Relaxed structures from a DFT study of COOH adsorbed on Ru(0001) precovered with 1.3 chd per nm²

They can include metastable forms and reference structures, such as a clean host or a free molecule. Learned potentials proposed many of the starting structures, and made any amorphous part.

A slab (C13H17O2Ru100), relaxed in rev-vdW-DF2 with the first 50 atoms held:
132
Lattice="13.5531 0 0 -6.7765 11.7373 0 0 0 22.5" pbc="T T F"
Ru 0 1.565 6
Ru 2.711 1.565 6
Ru 5.421 1.565 6
Ru 8.132 1.565 6
Ru 10.842 1.565 6
Ru -1.355 3.912 6
Ru 1.355 3.912 6
Ru 4.066 3.912 6
Ru 6.777 3.912 6
Ru 9.487 3.912 6
Ru -2.711 6.26 6
Ru 0 6.26 6
Ru 2.711 6.26 6
Ru 5.421 6.26 6
Ru 8.132 6.26 6
Ru -4.066 8.607 6
Ru -1.355 8.607 6
Ru 1.355 8.607 6
Ru 4.066 8.607 6
Ru 6.776 8.607 6
Ru -5.421 10.955 6
Ru -2.711 10.955 6
Ru 0 10.955 6
Ru 2.711 10.955 6
Ru 5.421 10.955 6
Ru 1.355 0.782 8.138
Ru 4.066 0.782 8.138
Ru 6.777 0.782 8.138
Ru 9.487 0.782 8.138
Ru 12.198 0.782 8.138
Ru 0 3.13 8.138
Ru 2.711 3.13 8.138
Ru 5.421 3.13 8.138
Ru 8.132 3.13 8.138
Ru 10.843 3.13 8.138
Ru -1.355 5.477 8.138
Ru 1.355 5.477 8.138
Ru 4.066 5.477 8.138
Ru 6.777 5.477 8.138
Ru 9.487 5.477 8.138
Ru -2.711 7.825 8.138
Ru 0 7.825 8.138
Ru 2.711 7.825 8.138
Ru 5.421 7.825 8.138
Ru 8.132 7.825 8.138
Ru -4.066 10.172 8.138
Ru -1.355 10.172 8.138
Ru 1.355 10.172 8.138
Ru 4.066 10.172 8.138
Ru 6.777 10.172 8.138
Ru -1.362 8.605 10.248
Ru -0.01 1.574 10.27
Ru 2.708 1.57 10.273
Ru 5.417 1.573 10.275
Ru 8.133 1.567 10.282
Ru 10.835 1.556 10.255
Ru -1.366 3.909 10.274
Ru 1.35 3.908 10.262
Ru 4.066 3.913 10.261
Ru 6.783 3.914 10.261
Ru 9.485 3.905 10.268
Ru -2.711 6.255 10.278
Ru -0.002 6.268 10.3
Ru 2.72 6.255 10.282
Ru 5.427 6.259 10.266
Ru 8.129 6.262 10.291
Ru -4.069 8.608 10.272
Ru 1.347 8.617 10.271
Ru 4.073 8.608 10.262
Ru 6.772 8.608 10.277
Ru -5.425 10.947 10.274
Ru -2.711 10.95 10.29
Ru -0.003 10.948 10.27
Ru 2.711 10.963 10.262
Ru 5.427 10.954 10.278
Ru 1.337 0.764 12.328
Ru 4.02 0.759 12.318
Ru 6.809 0.783 12.344
Ru 9.499 0.802 12.339
Ru 12.204 0.765 12.335
Ru 0.018 3.087 12.322
Ru 8.142 3.122 12.345
Ru 1.376 5.467 12.327
Ru 6.806 5.497 12.336
Ru 9.452 5.495 12.326
Ru -2.749 7.821 12.327
Ru 2.735 7.84 12.307
Ru 8.131 7.824 12.342
Ru 5.437 7.858 12.331
Ru -4.104 10.17 12.331
Ru 4.091 10.182 12.326
Ru 6.771 10.174 12.349
Ru 2.717 3.071 12.373
Ru 5.406 3.123 12.371
Ru 10.854 3.14 12.427
Ru -1.362 5.47 12.364
Ru 4.066 5.507 12.398
Ru 0.007 7.867 12.369
Ru -1.377 10.185 12.394
Ru 1.396 10.156 12.365
C -2.179 3.808 14.276
H 1.612 5.295 14.328
H 6.703 0.506 14.366
C 3.369 2.785 14.443
O -1.553 4.901 14.436
C 4.782 3.267 14.45
C 4.933 4.706 14.495
C 0.289 8.489 14.452
C -1.058 9.009 14.492
C 1.366 9.521 14.458
C 3.81 5.595 14.573
C -1.332 10.421 14.565
H 3.317 1.71 14.701
H 5.928 5.112 14.73
H -1.873 8.311 14.732
H 2.345 9.077 14.713
H 4.056 6.617 14.886
H -2.352 10.663 14.882
H 5.542 2.687 14.993
H 0.456 7.529 14.961
H 10.627 2.328 15.141
C 2.466 5.084 15.059
C -0.267 11.374 15.079
O 11.091 3.148 15.415
H 1.432 3.198 15.371
C 2.461 3.59 15.379
C 1.063 10.694 15.394
H 1.885 11.427 15.375
H 2.144 5.67 15.939
H 6.126 0.164 15.973
H 2.847 3.465 16.413
H 1.006 10.295 16.428

A slab (C13H17O2Ru100), relaxed in rev-vdW-DF2 with the first 50 atoms held:
132
Lattice="13.5531 0 0 -6.7765 11.7373 0 0 0 22.5" pbc="T T F"
Ru 0 1.565 6
Ru 2.711 1.565 6
Ru 5.421 1.565 6
Ru 8.132 1.565 6
Ru 10.842 1.565 6
Ru -1.355 3.912 6
Ru 1.355 3.912 6
Ru 4.066 3.912 6
Ru 6.777 3.912 6
Ru 9.487 3.912 6
Ru -2.711 6.26 6
Ru 0 6.26 6
Ru 2.711 6.26 6
Ru 5.421 6.26 6
Ru 8.132 6.26 6
Ru -4.066 8.607 6
Ru -1.355 8.607 6
Ru 1.355 8.607 6
Ru 4.066 8.607 6
Ru 6.776 8.607 6
Ru -5.421 10.955 6
Ru -2.711 10.955 6
Ru 0 10.955 6
Ru 2.711 10.955 6
Ru 5.421 10.955 6
Ru 1.355 0.782 8.138
Ru 4.066 0.782 8.138
Ru 6.777 0.782 8.138
Ru 9.487 0.782 8.138
Ru 12.198 0.782 8.138
Ru 0 3.13 8.138
Ru 2.711 3.13 8.138
Ru 5.421 3.13 8.138
Ru 8.132 3.13 8.138
Ru 10.843 3.13 8.138
Ru -1.355 5.477 8.138
Ru 1.355 5.477 8.138
Ru 4.066 5.477 8.138
Ru 6.777 5.477 8.138
Ru 9.487 5.477 8.138
Ru -2.711 7.825 8.138
Ru 0 7.825 8.138
Ru 2.711 7.825 8.138
Ru 5.421 7.825 8.138
Ru 8.132 7.825 8.138
Ru -4.066 10.172 8.138
Ru -1.355 10.172 8.138
Ru 1.355 10.172 8.138
Ru 4.066 10.172 8.138
Ru 6.777 10.172 8.138
Ru 5.426 1.555 10.25
Ru -0.005 1.56 10.258
Ru 2.713 1.572 10.262
Ru 8.132 1.573 10.255
Ru 10.854 1.572 10.264
Ru -1.353 3.906 10.283
Ru 1.349 3.915 10.284
Ru 4.072 3.912 10.273
Ru 6.773 3.907 10.261
Ru 9.489 3.916 10.282
Ru -2.715 6.269 10.275
Ru 0.006 6.26 10.281
Ru 2.705 6.267 10.288
Ru 5.413 6.266 10.268
Ru 8.133 6.274 10.294
Ru -4.062 8.599 10.261
Ru -1.355 8.611 10.27
Ru 1.357 8.612 10.278
Ru 4.064 8.613 10.275
Ru 6.769 8.607 10.25
Ru -5.406 10.948 10.277
Ru -2.717 10.95 10.277
Ru 0.003 10.958 10.273
Ru 2.714 10.96 10.279
Ru 5.41 10.96 10.28
Ru 1.402 0.786 12.311
Ru 4.079 0.794 12.326
Ru 6.786 0.794 12.335
Ru 9.466 0.779 12.324
Ru 12.203 0.774 12.346
Ru 2.705 3.101 12.321
Ru 8.102 3.121 12.331
Ru -1.334 5.516 12.338
Ru 1.358 5.506 12.332
Ru 6.797 5.468 12.311
Ru 9.449 5.456 12.319
Ru 2.705 7.847 12.34
Ru 5.398 7.835 12.322
Ru 0.02 7.855 12.331
Ru -1.299 10.206 12.322
Ru 1.362 10.181 12.341
Ru 4.041 10.185 12.336
Ru 6.748 10.178 12.325
Ru 0.029 3.114 12.431
Ru 5.409 3.141 12.419
Ru 4.065 5.483 12.373
Ru -2.663 7.847 12.35
Ru -4.021 10.19 12.434
Ru 10.814 3.191 12.461
Ru 8.097 7.802 12.458
H -1.339 5.829 14.21
H 6.487 10.31 14.207
C 4.989 3.835 14.278
C -3.692 8.854 14.344
C -1.094 2.162 14.372
H 12.627 1.07 14.511
C 11.094 2.63 14.537
O 4.367 4.925 14.45
C 8.806 7.855 14.508
H -2.645 8.506 14.498
C 0.018 3.054 14.606
C 10.838 4.038 14.559
C 7.439 8.269 14.565
C -3.972 10.246 14.608
H 10.334 1.915 14.863
H 0.956 2.571 14.905
H 9.836 4.33 14.893
H 9.091 6.861 14.866
H 6.723 7.52 14.918
H -3.114 10.858 14.906
C -1.6 4.989 14.954
C 7.111 9.699 14.956
H 5.813 2.384 15.122
H 0.535 5.022 15.34
H -5.479 11.607 15.34
O 5.343 3.196 15.413
C -0.303 4.308 15.393
C -5.235 10.532 15.392
H -1.975 5.64 15.766
H 6.359 9.668 15.766
H -0.409 4.018 16.459
H -5.029 10.309 16.459

A slab (C13H17O2Ru100), relaxed in rev-vdW-DF2 with the first 50 atoms held:
132
Lattice="13.5531 0 0 -6.7765 11.7373 0 0 0 22.5" pbc="T T F"
Ru 0 1.565 6
Ru 2.711 1.565 6
Ru 5.421 1.565 6
Ru 8.132 1.565 6
Ru 10.842 1.565 6
Ru -1.355 3.912 6
Ru 1.355 3.912 6
Ru 4.066 3.912 6
Ru 6.777 3.912 6
Ru 9.487 3.912 6
Ru -2.711 6.26 6
Ru 0 6.26 6
Ru 2.711 6.26 6
Ru 5.421 6.26 6
Ru 8.132 6.26 6
Ru -4.066 8.607 6
Ru -1.355 8.607 6
Ru 1.355 8.607 6
Ru 4.066 8.607 6
Ru 6.776 8.607 6
Ru -5.421 10.955 6
Ru -2.711 10.955 6
Ru 0 10.955 6
Ru 2.711 10.955 6
Ru 5.421 10.955 6
Ru 1.355 0.782 8.138
Ru 4.066 0.782 8.138
Ru 6.777 0.782 8.138
Ru 9.487 0.782 8.138
Ru 12.198 0.782 8.138
Ru 0 3.13 8.138
Ru 2.711 3.13 8.138
Ru 5.421 3.13 8.138
Ru 8.132 3.13 8.138
Ru 10.843 3.13 8.138
Ru -1.355 5.477 8.138
Ru 1.355 5.477 8.138
Ru 4.066 5.477 8.138
Ru 6.777 5.477 8.138
Ru 9.487 5.477 8.138
Ru -2.711 7.825 8.138
Ru 0 7.825 8.138
Ru 2.711 7.825 8.138
Ru 5.421 7.825 8.138
Ru 8.132 7.825 8.138
Ru -4.066 10.172 8.138
Ru -1.355 10.172 8.138
Ru 1.355 10.172 8.138
Ru 4.066 10.172 8.138
Ru 6.777 10.172 8.138
Ru 5.431 1.555 10.246
Ru 4.057 8.608 10.246
Ru -0.001 1.566 10.261
Ru 2.713 1.572 10.277
Ru 8.125 1.565 10.254
Ru 10.837 1.567 10.269
Ru -1.355 3.922 10.261
Ru 1.358 3.912 10.276
Ru 4.061 3.906 10.266
Ru 6.774 3.909 10.278
Ru 9.486 3.907 10.269
Ru -2.706 6.261 10.28
Ru -0.002 6.261 10.28
Ru 2.708 6.272 10.277
Ru 5.415 6.274 10.283
Ru 8.133 6.268 10.286
Ru -4.064 8.609 10.275
Ru -1.356 8.606 10.276
Ru 1.355 8.61 10.282
Ru 6.781 8.601 10.264
Ru -5.427 10.947 10.272
Ru 5.436 10.949 10.287
Ru -2.713 10.953 10.274
Ru 0.005 10.952 10.28
Ru 2.702 10.964 10.273
Ru 1.369 0.799 12.329
Ru 4.068 0.762 12.325
Ru 6.754 0.769 12.333
Ru 12.228 0.784 12.316
Ru 0.025 3.136 12.324
Ru 2.667 3.1 12.338
Ru -1.328 5.49 12.336
Ru 1.33 5.484 12.327
Ru 4.057 5.465 12.349
Ru 6.777 5.481 12.302
Ru 9.515 5.488 12.345
Ru -2.694 7.84 12.338
Ru 0.004 7.834 12.343
Ru 2.681 7.826 12.324
Ru -4.014 10.206 12.326
Ru -1.346 10.17 12.342
Ru 1.328 10.177 12.336
Ru 4.045 10.174 12.323
Ru 9.477 0.821 12.383
Ru 5.363 3.134 12.394
Ru 10.887 3.101 12.352
Ru 8.116 3.166 12.415
Ru 5.392 7.811 12.438
Ru 8.193 7.827 12.361
Ru 6.827 10.177 12.435
C 4.777 3.752 14.239
H 3.782 10.295 14.195
H 9.612 5.351 14.328
C 7.122 8.774 14.339
C 9.734 1.572 14.444
C 10.871 2.536 14.447
O 4.374 4.942 14.434
C 8.418 2.18 14.515
C 6.053 7.791 14.499
C 4.693 8.23 14.541
H 8.168 8.405 14.48
C 8.234 3.6 14.579
C 6.867 10.167 14.616
H 11.825 2.038 14.697
H 7.575 1.529 14.781
H 6.311 6.785 14.842
H 7.244 3.916 14.915
H 3.966 7.483 14.874
C 4.388 9.662 14.942
H -5.816 10.76 14.921
H 9.849 0.621 14.986
C 9.365 4.495 15.045
H 5.064 2.087 15.05
H -2.034 4.418 15.329
O 4.831 2.991 15.355
C 10.652 3.739 15.364
C 5.608 10.461 15.403
H 5.387 11.54 15.386
H 3.626 9.634 15.743
H 9.024 5.069 15.927
H 10.576 3.365 16.407
H 5.806 10.2 16.463

A slab (C13H17O2Ru100), relaxed in rev-vdW-DF2 with the first 50 atoms held:
132
Lattice="13.5531 0 0 -6.7765 11.7373 0 0 0 22.5" pbc="T T F"
Ru 0 1.565 6
Ru 2.711 1.565 6
Ru 5.421 1.565 6
Ru 8.132 1.565 6
Ru 10.842 1.565 6
Ru -1.355 3.912 6
Ru 1.355 3.912 6
Ru 4.066 3.912 6
Ru 6.777 3.912 6
Ru 9.487 3.912 6
Ru -2.711 6.26 6
Ru 0 6.26 6
Ru 2.711 6.26 6
Ru 5.421 6.26 6
Ru 8.132 6.26 6
Ru -4.066 8.607 6
Ru -1.355 8.607 6
Ru 1.355 8.607 6
Ru 4.066 8.607 6
Ru 6.776 8.607 6
Ru -5.421 10.955 6
Ru -2.711 10.955 6
Ru 0 10.955 6
Ru 2.711 10.955 6
Ru 5.421 10.955 6
Ru 1.355 0.782 8.138
Ru 4.066 0.782 8.138
Ru 6.777 0.782 8.138
Ru 9.487 0.782 8.138
Ru 12.198 0.782 8.138
Ru 0 3.13 8.138
Ru 2.711 3.13 8.138
Ru 5.421 3.13 8.138
Ru 8.132 3.13 8.138
Ru 10.843 3.13 8.138
Ru -1.355 5.477 8.138
Ru 1.355 5.477 8.138
Ru 4.066 5.477 8.138
Ru 6.777 5.477 8.138
Ru 9.487 5.477 8.138
Ru -2.711 7.825 8.138
Ru 0 7.825 8.138
Ru 2.711 7.825 8.138
Ru 5.421 7.825 8.138
Ru 8.132 7.825 8.138
Ru -4.066 10.172 8.138
Ru -1.355 10.172 8.138
Ru 1.355 10.172 8.138
Ru 4.066 10.172 8.138
Ru 6.777 10.172 8.138
Ru 5.414 10.959 10.247
Ru 0.019 1.56 10.279
Ru 2.706 1.562 10.276
Ru 5.417 1.565 10.278
Ru 8.136 1.565 10.276
Ru 10.846 1.568 10.271
Ru -1.355 3.912 10.261
Ru 1.352 3.919 10.258
Ru 4.068 3.917 10.276
Ru 6.78 3.919 10.26
Ru 9.493 3.916 10.262
Ru -2.708 6.256 10.284
Ru -0.007 6.261 10.282
Ru 2.71 6.258 10.277
Ru 5.413 6.264 10.276
Ru 8.135 6.268 10.279
Ru -4.073 8.617 10.276
Ru -1.351 8.61 10.28
Ru 1.348 8.603 10.285
Ru 4.066 8.613 10.269
Ru 6.774 8.617 10.285
Ru -5.417 10.946 10.262
Ru -2.713 10.959 10.266
Ru -0.001 10.963 10.275
Ru 2.716 10.955 10.263
Ru 4.104 0.812 12.319
Ru 12.18 0.791 12.327
Ru 0.05 3.135 12.311
Ru 10.869 3.146 12.332
Ru 2.728 3.154 12.329
Ru 5.411 3.154 12.325
Ru 8.11 3.164 12.311
Ru 1.38 5.477 12.335
Ru 4.069 5.477 12.346
Ru 6.741 5.476 12.328
Ru 0.027 7.846 12.338
Ru 2.714 7.821 12.338
Ru 5.402 7.803 12.329
Ru 8.088 7.806 12.317
Ru -2.692 7.864 12.336
Ru 1.36 10.137 12.324
Ru -1.349 10.185 12.326
Ru 4.044 10.151 12.325
Ru 1.402 0.797 12.432
Ru 6.771 0.782 12.374
Ru 9.46 0.802 12.402
Ru -1.325 5.462 12.429
Ru -4.018 10.191 12.353
Ru 9.456 5.537 12.468
Ru 6.74 10.149 12.452
H 11.91 0.948 14.193
H -2.72 8.143 14.222
C 8.677 0.978 14.267
C -5.057 11.18 14.341
O 7.419 0.902 14.441
C -2.434 4.481 14.372
H 11.297 3.391 14.514
C 9.749 4.937 14.539
C 7.428 10.196 14.508
H -4.013 10.818 14.491
C 1.46 0.839 14.605
C -1.332 5.387 14.604
C 9.478 6.343 14.571
C 6.068 10.634 14.555
C 12.535 0.329 14.938
H 2.328 1.438 14.904
H 8.997 4.213 14.864
H -0.387 4.914 14.896
H 8.475 6.622 14.91
H 7.697 9.199 14.869
H 5.335 9.897 14.897
C -2.97 7.304 14.969
H -0.03 2.224 15.326
H -0.835 7.355 15.349
C 0.197 1.146 15.38
O 9.403 1.194 15.395
C -1.665 6.632 15.4
H 11.774 0.314 15.738
H -3.347 7.948 15.786
H 8.76 1.23 16.141
H 0.392 0.919 16.449
H -1.767 6.334 16.465

A slab (C12H16Ru100), relaxed in rev-vdW-DF2 with the first 50 atoms held:
128
Lattice="13.5531 0 0 -6.7765 11.7373 0 0 0 22.5" pbc="T T F"
Ru 0 1.565 6
Ru 2.711 1.565 6
Ru 5.421 1.565 6
Ru 8.132 1.565 6
Ru 10.842 1.565 6
Ru -1.355 3.912 6
Ru 1.355 3.912 6
Ru 4.066 3.912 6
Ru 6.777 3.912 6
Ru 9.487 3.912 6
Ru -2.711 6.26 6
Ru 0 6.26 6
Ru 2.711 6.26 6
Ru 5.421 6.26 6
Ru 8.132 6.26 6
Ru -4.066 8.607 6
Ru -1.355 8.607 6
Ru 1.355 8.607 6
Ru 4.066 8.607 6
Ru 6.776 8.607 6
Ru -5.421 10.955 6
Ru -2.711 10.955 6
Ru 0 10.955 6
Ru 2.711 10.955 6
Ru 5.421 10.955 6
Ru 1.355 0.782 8.138
Ru 4.066 0.782 8.138
Ru 6.777 0.782 8.138
Ru 9.487 0.782 8.138
Ru 12.198 0.782 8.138
Ru 0 3.13 8.138
Ru 2.711 3.13 8.138
Ru 5.421 3.13 8.138
Ru 8.132 3.13 8.138
Ru 10.843 3.13 8.138
Ru -1.355 5.477 8.138
Ru 1.355 5.477 8.138
Ru 4.066 5.477 8.138
Ru 6.777 5.477 8.138
Ru 9.487 5.477 8.138
Ru -2.711 7.825 8.138
Ru 0 7.825 8.138
Ru 2.711 7.825 8.138
Ru 5.421 7.825 8.138
Ru 8.132 7.825 8.138
Ru -4.066 10.172 8.138
Ru -1.355 10.172 8.138
Ru 1.355 10.172 8.138
Ru 4.066 10.172 8.138
Ru 6.777 10.172 8.138
Ru 4.06 8.603 10.25
Ru 0.003 1.568 10.264
Ru 2.71 1.566 10.279
Ru 5.421 1.567 10.265
Ru 8.128 1.563 10.254
Ru 10.837 1.568 10.269
Ru -1.353 3.923 10.263
Ru 1.357 3.911 10.276
Ru 4.06 3.912 10.276
Ru 6.775 3.918 10.284
Ru 9.488 3.908 10.269
Ru -2.708 6.26 10.282
Ru -0.004 6.262 10.276
Ru 2.71 6.265 10.265
Ru 5.417 6.272 10.281
Ru 8.13 6.267 10.278
Ru -4.066 8.61 10.276
Ru -1.356 8.607 10.276
Ru 1.355 8.607 10.28
Ru 6.78 8.598 10.264
Ru 5.435 10.947 10.284
Ru -5.426 10.95 10.275
Ru -2.711 10.957 10.273
Ru 0.002 10.953 10.279
Ru 2.702 10.963 10.274
Ru 1.372 0.804 12.334
Ru 4.073 0.785 12.338
Ru 6.753 0.764 12.331
Ru 12.229 0.784 12.314
Ru 0.027 3.136 12.328
Ru 2.705 3.127 12.347
Ru 5.382 3.139 12.328
Ru 4.051 5.449 12.328
Ru -1.336 5.492 12.338
Ru 1.353 5.476 12.335
Ru 6.735 5.464 12.317
Ru 9.505 5.491 12.344
Ru -2.696 7.839 12.337
Ru 0.002 7.83 12.343
Ru 2.683 7.809 12.325
Ru -4.012 10.203 12.325
Ru -1.35 10.169 12.341
Ru 1.331 10.169 12.334
Ru 4.045 10.172 12.323
Ru 9.478 0.82 12.385
Ru 10.882 3.106 12.361
Ru 8.107 3.164 12.397
Ru 8.186 7.828 12.359
Ru 6.828 10.182 12.44
Ru 5.378 7.799 12.462
H 3.801 10.323 14.194
H 9.448 5.335 14.341
C 7.151 8.828 14.346
C 9.71 1.565 14.45
C 8.373 2.125 14.499
C 10.815 2.566 14.465
C 6.087 7.84 14.514
H 8.195 8.466 14.494
C 8.138 3.538 14.565
C 4.724 8.268 14.565
C 6.884 10.221 14.616
H 7.543 1.448 14.744
H 11.78 2.1 14.729
H 7.124 3.817 14.871
H 6.363 6.843 14.869
H 3.999 7.526 14.913
C 4.408 9.701 14.949
H -5.805 10.824 14.916
H 9.85 0.617 14.991
C 9.231 4.47 15.054
C 10.541 3.759 15.382
H -2.171 4.471 15.356
C 5.623 10.513 15.401
H 5.393 11.591 15.372
H 3.646 9.68 15.751
H 8.863 5.027 15.937
H 10.471 3.377 16.422
H 5.823 10.265 16.464
